Computed values

MgZn3S3Te (Pm), neutral Zn vacancy (site 2 of 3), 32-atom cell by r2SCAN+D4 (remark: doubtful) => net spin magnetic moment per cell 0.220 Bohr magnetons, maximum site-projected spin moment 0.060 Bohr magnetons
Fr4ClBr3 (Pm-3m), bromine-site sulfur, 1 in every 12 substituted by DFT (r2SCAN) => net spin magnetic moment per cell 1 Bohr magnetons, maximum site-projected spin moment 0.896 Bohr magnetons
PbLi2K2O4 (C2/m), neutral potassium vacancy defect, simulation box of 27 atoms by DFT (r2SCAN) => net spin magnetic moment per cell 1 Bohr magnetons, maximum site-projected spin moment 0.532 Bohr magnetons
TaBiO4 (Pnc2), bismuth-site tin, 1 in every 4 substituted by DFT (r2SCAN) => net spin magnetic moment per cell 1 Bohr magnetons, maximum site-projected spin moment 0.209 Bohr magnetons